First-principles data

Within r²SCAN molecular dynamics, one impact of a neutral 50 eV Ar atom on monolayer of WSe2 (incident along the normal, aimed at a point 0.1 Å from the middle of the widest gap between the top atoms, on a line that passes 1.81 Å from Se at the top and 1.94 Å from Se at the top, slab at 0 K) (remark: not checked against measurements; one trajectory, not a mean) is found to have a number of substrate bonds left broken of 0.00. Within r²SCAN on HSE06 geometries, a niobium substitutional on zirconium adjacent to a gallium substitutional on zirconium in monoclinic zirconium(IV) oxide (charge -1, spin 1/2, about C1 symmetry, nucleus: O with 1 Nb at 1.99 Å, 1 Zr at 2.03 Å and 1 Ga at 2.09 Å, 1.99 Å from the atom with the most spin) (remark: in a test radical the isotropic part was over 25% off the all-electron value) is found to have a ¹⁷O isotropic hyperfine coupling constant of 1.46 MHz and an anisotropic ¹⁷O hyperfine coupling constant b (A∥ = a + 2b) of -2.47 MHz. Within transition-state theory with Eckart tunneling on PW6B95-D3(BJ)//ωB97X-D3(BJ), the gas-phase formation of SiBr3Cl and SiBrCl3 from SiBr4 and SiCl4 via ligand exchange (remark: not checked against measurements) is found to have a base-10 logarithm of the limiting high-pressure rate constant k_∞ in cm³ molecule⁻¹ s⁻¹ at 100 °C of -42.9, a base-10 logarithm of the limiting high-pressure rate constant k_∞ in cm³ molecule⁻¹ s⁻¹ at 200 °C of -37.0, a base-10 logarithm of the limiting high-pressure rate constant k_∞ in cm³ molecule⁻¹ s⁻¹ at 300 °C of -33.0 and a base-10 logarithm of the limiting high-pressure rate constant k_∞ in cm³ molecule⁻¹ s⁻¹ at 400 °C of -30.2. Within r²SCAN ΔSCF on r²SCAN+rVV10 geometries, a surface O atom (bonded to H and 3 Al; donating an H bond to O; 0.1 Å above the adsorbate-free surface's top heavy atom) beside reacted acetic acid (split into C2H3O2 (on Al) and H (on O)) on clean α-Al2O3(1-102) surface (coverage = 0.82/nm2) (remark: other products may be lower) is found to have a binding energy E_b of the oxygen 1s level with respect to the vacuum level of the surface without adsorbates (calibrated to one measured line) of 538.13 eV, a XPS chemical shift of O 1s from the substrate component of 2.12 eV, an O 1s BE shift from the substrate line (initial-state part only) of 1.49 eV and a final-state contribution to the O 1s core-level shift relative to the substrate peak of 0.63 eV. an O vacancy near the interface of SiO2 on Si0.75Ge0.25(001) strained to Si (0.9 Å into the Si0.75Ge0.25 from interface 1, total charge 0, reaction: Si-Si + H2O → Si-OH + H-Si) was studied in HISS (remark: one path at one site in one model; the bonds that change differ from those named; not checked against measurements), where its energy of the transition state with respect to the neutral site plus free H2O equals 0.40 eV and its final-state energy, E_FS, with the bare neutral site and H2O in the gas phase as the energy zero equals -1.22 eV. Within ωB97M-V/C-PCM//B3LYP-D4, the cleavage of the Si–N bond in the silicon nitride model cluster SiH(OH)2-NHSiH3 by aqueous OH⁻ in the presence of N(CH3)4⁺ (explicit solvation by 3 extra waters, 1 molar etchant in preassociated form, associative channel) (remark: this method missed its lab check; ωB97M-V's Si-N barriers are far below those from measured etch rates) is found to have a Gibbs free energy of activation ΔG‡ at 25 °C for the greatest climb from the reactants or any previously reached minimum of 63.8 kJ/mol and a log10(k_Eyring/s⁻¹) per bond at 25 °C with 1 mol/L pre-associated etchant of 1.6. Vanadium (V, which isn't a vacancy) on Hf's site in HfSiO4 (I41/amd) (charge -2, spin 3/2, about C2v symmetry) was studied in PBEsol on HSE06 geometries, where its spin population summed over all Hf atoms equals 0.05 electrons, its spin population summed over all O atoms equals 0.28 electrons, its spin population summed over all Si atoms equals 0.03 electrons and its spin population summed over all V atoms equals 2.64 electrons. The reaction SiH2Cl* + H* → SiH2* + HCl(g) (elimination from an adsorbed fragment; the group's Cl leaves with the other site's H) at two bonded surface atoms (Si-SiH2Cl and C-H) on otherwise H-capped (11-20) surface of the 4H polytype of SiC (cell area 1.07 nm²) was studied in HSE06-D3(BJ)//r²SCAN+rVV10 with a CCSD(T) cluster correction (remark: not checked against measurements; the reference surface relaxed to a lower form), where its energy of reaction including desorption of the gaseous product equals 3.07 eV, its reaction energy with the products still adsorbed equals 2.87 eV and its energy change on desorption of the product molecule (adsorbed → gas) equals 0.20 eV. Within HSE06 ΔSCF on r²SCAN geometries, an O atom (neighbours Ga at 1.94 Å (which has 5 O), In at 2.04 Å (6 O), In at 2.09 Å (5 O); 2.55 Å from the defect) at interstitial H (charge -1; as H on metal; nearest metals In at 1.8 Å, In at 1.9 Å, In at 2.8 Å, Ga at 3.1 Å and In at 3.5 Å) in amorphous phase of In-Ga-Zn-O with 5:1:6 cation stoichiometry (remark: not checked against measurements; a learned potential made the glass; usually not the lowest form at this charge; includes a lasting rearrangement of the glass; without the cell's charged background, about 0.2 eV higher per unit of positive charge) is found to have an O 1s core-level binding energy shift relative to the O average in the defect-free film of -0.80 eV. Within LAK on r²SCAN geometries, an O atom (bonded to 1 Ga and 3 Zn; 2.49 Å from the defect) (the lower in coupling of 2 such) at an O vacancy holding one H (charge +1; as H on metal; the missing O was bonded to 5 Zn; nearest metals Zn at 1.9 Å, Zn at 2.3 Å, Zn at 2.3 Å, Zn at 2.4 Å and Zn at 2.7 Å) in amorphous Ga-Zn oxide (Ga:Zn = 1:5) (remark: such values missed their lab check; a learned potential made the glass) is found to have a ¹⁷O quadrupolar coupling constant C_Q of -3.43 MHz. the aqueous reaction HF + GeH2F(SiH3) → GeH2F2 + SiH4 (undissociated molecules at 1 mol/L in pure water, no explicit solvent) was studied in DLPNO-CCSD(T)/CBS//B3LYP-D4 plus ωB97M-V/SMD solvation (remark: checked against only a few measurements; the continuum hydrates HF too weakly), where its reaction free energy at 25 °C equals -51.7 kJ/mol. A Zn atom (neighbours O at 1.92, 1.98, 2.01 and 2.02 Å; nearest metal Zn at 2.85 Å) in amorphous phase of In-Ga-Zn-O with 3:1:1 cation stoichiometry (melt-quench model no. 5, without defects) was studied in r2SCAN (remark: not checked against measurements; a learned potential made the glass), where its initial-state Zn 1s binding energy relative to the average for zinc in the defect-free film equals 0.10 eV. Within binary-encounter-Bethe (BEB) theory on G0W0 levels//ωB97X-D3(BJ), gaseous GaMe(OEt) (name: ethoxo(methyl)gallium) (remark: not checked against measurements) is found to have an electron energy at the peak of the ionisation cross section of 76 eV. the Mo/o-Hf0.5Zr0.5O2/Mo stack in short circuit ((001)-oriented Pca2_1 film, (110)-oriented metal) (8 cation planes thick, ordered alloy, bcc Mo strained to fit the film, abrupt single-domain model, polarization counted from cubic fluorite, with Ti in place of the metal of the electrode's first plane at its top interface, polarized away from the top interface, planes counted from the interface that the polarization points away from) was studied in r²SCAN+rVV10 (remark: not checked against measurements), where its out-of-plane polar offset Δz(cation–anion) at cation plane 2 equals 0.30 Å, its out-of-plane polar offset Δz(cation–anion) at cation plane 3 equals 0.31 Å, its out-of-plane polar offset Δz(cation–anion) at cation plane 4 equals 0.31 Å, its out-of-plane polar offset Δz(cation–anion) at cation plane 5 equals 0.31 Å, its out-of-plane polar offset Δz(cation–anion) at cation plane 6 equals 0.32 Å and its out-of-plane polar offset Δz(cation–anion) at cation plane 7 equals 0.31 Å. Within r2SCAN, Mg on In's site near the interface of amorphous HfO2 on amorphous In3GaZn2O8 (1.1 Å into the amorphous In3GaZn2O8 from interface 2, at a site bonded to 6 O) (remark: one site in one model; a metastable level in HSE06; the glass itself may hold the carrier; involves a charge at which the stack's own anions bond to each other; not converged with the cell's size; the same calculation in HSE06 missed its lab check) is found to have an E(+1/0) − E_V, with E_V of amorphous In3GaZn2O8 of 0.61 eV. the product complex of the gas-phase ligand exchange Ni(dmap)2 + AlH3 → NiH(dmap) + AlH2(dmap) (singlet; dmap: 1-dimethylamino-2-propoxide) was studied in PW6B95-D3(BJ)//ωB97X-D3(BJ) (remark: not checked against measurements; spin-contaminated), where its relative enthalpy at 298 K (vs. separated reactants) equals -288.4 kJ/mol. Within rev-vdW-DF2, F atom transfer from adsorbed AlClF2 to the Al-terminated NiAl(100) surface, leaving AlClF* (remark: this method missed its lab check) is found to have an activation energy from the adsorbed reactant of 0.43 eV and an apparent activation energy relative to the gas-phase reactant of -2.29 eV. Within r²SCAN + harmonic transition-state theory, a regular O atom near the interface of GeO2 on Ge(001) (0.8 Å into the Ge from interface 2, total charge +1, reaction: H in a bond of the channel → H on the interface's O) (remark: one path at one site in one model; only H's modes are counted; no tunnelling; not checked against measurements) is found to have a forward kinetic isotope effect, k_H/k_D, at 125 °C of 2.0, a forward kinetic isotope effect, k_H/k_D, at 400 °C of 1.7, a reverse H/D kinetic isotope effect at 125 °C of 5.5 and a reverse H/D kinetic isotope effect at 400 °C of 2.8. Within PBEsol, a single Zr adatom at a close-packed step of Au(100) (remark: the same calculation in r2SCAN+rVV10 missed its lab check on barriers; the adatom is metastable, as it's lower once it enters or rearranges the surface) is found to have an E_a for hopping along the step foot of 0.461 eV. A surface Co atom (bonded to 9 Co, and to 2 O of the adsorbate; 0.3 Å above the adsorbate-free surface's top heavy atom) beside the adsorbed product of the step O2 → O* + O* (O2 dissociates at its O-O bond) on pristine cobalt (0001) substrate (coverage = 1.19/nm2) was studied in r²SCAN+rVV10 (remark: the product may have lower forms), where its d_min(Co–Co) equals 2.44 Å, its longest Co-Co bond distance equals 2.64 Å and its Co–O bond length to the adsorbate equals 1.92 Å. Within r2SCAN, Si (Fd-3m) with O on 1.56% of the Si sites (7.7×10²⁰ cm⁻³) (periodic array of neutral dopants, at the undoped r2SCAN lattice, site symmetry mm2, no spin-orbit coupling) (remark: not checked against measurements) is found to have a ΔE of the lowest split CBM level (doped minus undoped) of 0.024 eV, a spectral weight of the lowest CBM-derived level of 83 %, a conduction band edge shift ΔE_c on doping (second-lowest split level) of 0.166 eV and a spectral weight of the second-lowest CBM-derived level of 11 %. A Cl atom (bonded to Mo; Cl-Mo 2.28 Å) of intact adsorbed MoO2Cl2 on bare InP(110) surface (coverage = 0.68/nm2) was studied in r²SCAN on r²SCAN+rVV10 geometries, where its ground-state Bader charge of Cl equals -0.46 e. Within r2SCAN, Hg on Ge's site in rutile GeO2 (P42/mnm) (net spin 1 μB at charge +1 and 2 μB at charge 0) (remark: one charge would lose its carrier to a band; such energies were too low in their lab check) is found to have a vertical emission energy for radiative electron capture at charge state +1 of 1.80 eV and a vertical excitation energy from the VBM to the defect level, initial charge state +1 of 0.70 eV. Within ωB97X-D3(BJ), gaseous SnMe3(NiPr2)⁻ (doublet, anion of: (diisopropylamido)trimethyltin) (remark: the ion is at best metastable) is found to have a Sn partial atomic charge (Hirshfeld) of 0.29 e, a least positive Hirshfeld charge on one methyl ligand of -0.32 e, a most positive Hirshfeld charge of an individual coordinated methyl group of -0.25 e, a q_Hirsh(NiPr₂) of -0.48 e, a Hirshfeld spin population ρ_spin(Sn) of 0.45 and a minimum Hirshfeld spin population on a single methyl ligand of 0.01.